First-principles data

Within transition-state theory on optB88-vdW//r²SCAN+rVV10, the reaction [C2F3O2]* + HfCl4 → Cl* + [C2F3O2]HfCl3 at a full inhibitor layer of CF3COOH (bound by CF3COOH + OH* → C2O2F3* + H2O; 3.4 per nm²) on amorphous SiO2 surface with an OH density of 4.1 nm⁻² (1.45 nm² surface unit cell, gas-phase pressure of 10 Pa) (remark: not checked against measurements; an unconfirmed saddle; one patch of a glass that a learned potential made; the slab has a lower form; with estimated vibrations) is found to have a log10 of the net rate per site in s⁻¹ at 150 °C, ignoring competing reactions of -6.5, a log10 of the net rate per site in s⁻¹ at 250 °C, ignoring competing reactions of -5.5 and a log10 of the net rate per site in s⁻¹ at 350 °C, ignoring competing reactions of -4.7.
Within transition-state theory on rev-vdW-DF2//r²SCAN+rVV10, the reaction Hacac → C5H8O2* (in which the surface's Si-Si bond parts; Hacac = acetylacetone (enol)) on Si(100)-(2×1) with two H per dimer, one on each dimer atom (1.18 nm² surface unit cell, gas-phase pressure of 10 Pa) (remark: this method missed its lab check on sticking probabilities; the product can fall back, so it assumes a further step that takes 1 s; with estimated vibrations) is found to have a log10 of the net rate per site in s⁻¹ at 150 °C, ignoring competing reactions of -14.1, a log10 of the net rate per site in s⁻¹ at 250 °C, ignoring competing reactions of -11.5, a log10 of the net rate per site in s⁻¹ at 350 °C, ignoring competing reactions of -10.0 and a log10 of the net rate per site in s⁻¹ at 450 °C, ignoring competing reactions of -10.1.
The reaction N-H* + AsH3 → N-AsH2* + H2 on a-Si3N4 surface bearing 4.3 NH2 groups and 4.3 NH groups per nm² (1.16 nm² surface unit cell, gas-phase pressure of 10 Pa) was studied in transition-state theory on rev-vdW-DF2//r²SCAN+rVV10 (remark: this method missed its lab check on sticking probabilities; its edge-sharing tetrahedra may be unusually reactive; one patch of a glass that a learned potential made; the saddle covers only part of the step; the slab has a lower form), where its log10 of the net rate per site in s⁻¹ at 150 °C, ignoring competing reactions equals -21.8, its log10 of the net rate per site in s⁻¹ at 250 °C, ignoring competing reactions equals -17.6, its log10 of the net rate per site in s⁻¹ at 350 °C, ignoring competing reactions equals -14.7 and its log10 of the net rate per site in s⁻¹ at 450 °C, ignoring competing reactions equals -12.6.
Within transition-state theory on HSE06-D3(BJ)//r²SCAN+rVV10, the reaction [C4H12NSi]* + Mo(C6H6)2 → [C4H12NSi]Mo(C6H6)* + C6H6 at a full inhibitor layer of bis(dimethylamino)dimethylsilane (bound by SiMe2(NMe2)2 + H* → SiC4H12N* + C2H7N; 1.8 per nm²) on amorphous Al2O3 surface with an OH density of 7.2 nm⁻² (1.11 nm² surface unit cell, gas-phase pressure of 10 Pa) (remark: not checked against measurements; a structure isn't fully relaxed; from a constrained structure, not a true saddle; one patch of a glass that a learned potential made; the slab has a lower form; the true top may be higher; with estimated vibrations) is found to have a log10 of the net rate per site in s⁻¹ at 150 °C, ignoring competing reactions of -22.9, a log10 of the net rate per site in s⁻¹ at 250 °C, ignoring competing reactions of -18.3 and a log10 of the net rate per site in s⁻¹ at 350 °C, ignoring competing reactions of -15.2.
The reaction Mo(PhEt)2 → C16H19Mo* + H* (by C-H scission; Mo(PhEt)2 = bis(ethylbenzene)molybdenum) at a full inhibitor layer of 3-hexyne (bound by hexyne → C6H9* + ½ H2; 3.3 per nm²), less one molecule per cell, on bare Mo(110) (1.54 nm² cell, gas at 10 Pa) was studied in transition-state theory on rev-vdW-DF2//r²SCAN+rVV10 (remark: not checked against measurements; a structure isn't fully relaxed; assumes that the H is carried off; with estimated vibrations), where its log10 of the net rate per site in s⁻¹ at 150 °C, ignoring competing reactions equals -0.2, its log10 of the net rate per site in s⁻¹ at 250 °C, ignoring competing reactions equals -0.6 and its log10 of the net rate per site in s⁻¹ at 350 °C, ignoring competing reactions equals -0.8.
The reaction HfCp(NMe2)3 → C11H22HfN3* + H* (by C-H scission; HfCp(NMe2)3 = (cyclopentadienyl)tris(dimethylamido)hafnium) at a full inhibitor layer of methanesulfonic acid (bound by MeSO3H → CH3SO3* + ½ H2; 5.7 per nm²), less one molecule per cell, on bare Ru(0001) (1.57 nm² cell, gas at 10 Pa) was studied in transition-state theory on optB88-vdW//r²SCAN+rVV10 (remark: not checked against measurements; a product has no bond to the surface, and might desorb; assumes that the H is carried off; the inhibitors move aside, over an unknown barrier; with estimated vibrations), where its log10 of the net rate per site in s⁻¹ at 150 °C, ignoring competing reactions equals -7.4, its log10 of the net rate per site in s⁻¹ at 250 °C, ignoring competing reactions equals -7.3 and its log10 of the net rate per site in s⁻¹ at 350 °C, ignoring competing reactions equals -7.2.
Within transition-state theory on ωB97M-V//r²SCAN+rVV10, the reaction O-H* + HfCpCl3 → O-Hf(C5H5)Cl2* + HCl (HfCpCl3 = trichloro(cyclopentadienyl)hafnium) at a full inhibitor layer of bis(dimethylamino)dimethylsilane (bound by SiMe2(NMe2)2 + H* → SiC4H12N* + C2H7N; 1.7 per nm²) on amorphous HfO2 surface with an OH density of 6.7 nm⁻² (1.19 nm² surface unit cell, gas-phase pressure of 10 Pa) (remark: not checked against measurements; from a constrained structure, not a true saddle; one patch of a glass that a learned potential made; with estimated vibrations) is found to have a log10 of the net rate per site in s⁻¹ at 150 °C, ignoring competing reactions of -4.8, a log10 of the net rate per site in s⁻¹ at 250 °C, ignoring competing reactions of -3.8 and a log10 of the net rate per site in s⁻¹ at 350 °C, ignoring competing reactions of -3.1.
The reaction C5H13O3Si* + H2 → C5H14O3Si + H* at a full inhibitor layer of trimethoxy(propyl)silane (bound by Si(nPr)(OMe)3 + H* → SiC5H13O2* + CH4O; 1.6 per nm²) on amorphous Ta2O5 with 4.7 OH per nm² (1.27 nm² cell, gas at 10 Pa) was studied in transition-state theory on r²SCAN+rVV10 (remark: this method missed its lab check on layers' densities and losses; one patch of a glass that a learned potential made; the loss may only thin the layer; the slab has a lower form; with estimated vibrations), where its log10 of the net rate per site in s⁻¹ at 150 °C, ignoring competing reactions equals -25.3, its log10 of the net rate per site in s⁻¹ at 250 °C, ignoring competing reactions equals -18.6, its log10 of the net rate per site in s⁻¹ at 350 °C, ignoring competing reactions equals -14.1 and its log10 of the net rate per site in s⁻¹ at 450 °C, ignoring competing reactions equals -10.9.
The reaction [C4H9S]* + MoF6 → F* + [C4H9S]MoF5 at a full inhibitor layer of butanethiol (bound by BuSH → C4H9S* + ½ H2; 5.6 per nm²), less one molecule per cell, on clean (100) surface of TiN (1.78 nm² surface unit cell, gas-phase pressure of 10 Pa) was studied in transition-state theory on optB88-vdW//r²SCAN+rVV10 (remark: not checked against measurements; from a constrained structure, not a true saddle; the adsorbed precursor is ionized, so this holds only at about one per cell; the products lie above the transition state; the reference layer relaxed to a lower form; the top may be a constrained point on the way into the layer; with estimated vibrations), where its log10 of the net rate per site in s⁻¹ at 250 °C, ignoring competing reactions equals -10.8, its log10 of the net rate per site in s⁻¹ at 400 °C, ignoring competing reactions equals -3.8 and its log10 of the net rate per site in s⁻¹ at 550 °C, ignoring competing reactions equals 0.7.
The reaction Hf(NO3)4 → HfN4O12* (with its ring open) at a full inhibitor layer of acetylacetone (enol) (bound by Hacac → C5H7O2* + ½ H2; 2.7 per nm²) on bare W(110) (1.48 nm² cell, gas at 10 Pa) was studied in transition-state theory on rev-vdW-DF2//r²SCAN+rVV10 (remark: not checked against measurements; an upper limit; other bonds change too; with estimated vibrations), where its log10 of the net rate per site in s⁻¹ at 150 °C, ignoring competing reactions equals 4.1, its log10 of the net rate per site in s⁻¹ at 250 °C, ignoring competing reactions equals 4.0 and its log10 of the net rate per site in s⁻¹ at 350 °C, ignoring competing reactions equals 4.0.
Within transition-state theory on optB88-vdW//r²SCAN+rVV10, the reaction O-H* + Ru(EtCp)(dmpd) → O-Ru(dmpd)* + EtCpH (Ru(EtCp)(dmpd) = (2,4-dimethylpentadienyl)(ethylcyclopentadienyl)ruthenium) on Cu2O(100) with 5.6 bridging OH per nm² (a model of copper's native oxide) (1.43 nm² cell, gas at 10 Pa) (remark: r2SCAN+rVV10 missed its lab check on sticking probabilities; a higher saddle may lie on the way; an upper limit; crowded by its periodic images; with estimated vibrations) is found to have a log10 of the net rate per site in s⁻¹ at 150 °C, ignoring competing reactions of -10.7, a log10 of the net rate per site in s⁻¹ at 250 °C, ignoring competing reactions of -8.7, a log10 of the net rate per site in s⁻¹ at 350 °C, ignoring competing reactions of -7.5 and a log10 of the net rate per site in s⁻¹ at 450 °C, ignoring competing reactions of -6.6.
Within transition-state theory on HSE06-D3(BJ)//r²SCAN+rVV10, the reaction C2H3O2* + H2O → AcOH + OH* at a full inhibitor layer of acetic acid (bound by AcOH + OH* → C2H3O2* + H2O; 4.5 per nm²) on hydroxylated monoclinic ZrO2(-111) facet bearing 4.5 bridging OH groups per square nanometer (1.33 nm² surface unit cell, gas-phase pressure of 10 Pa) (remark: r2SCAN+rVV10 missed its lab check on layers' densities and losses; a higher saddle may lie on the way; the loss may only thin the layer; the saddle may be that of another motion) is found to have a log10 of the net rate per site in s⁻¹ at 150 °C, ignoring competing reactions of -6.6, a log10 of the net rate per site in s⁻¹ at 250 °C, ignoring competing reactions of -3.6, a log10 of the net rate per site in s⁻¹ at 350 °C, ignoring competing reactions of -2.2 and a log10 of the net rate per site in s⁻¹ at 450 °C, ignoring competing reactions of -1.6.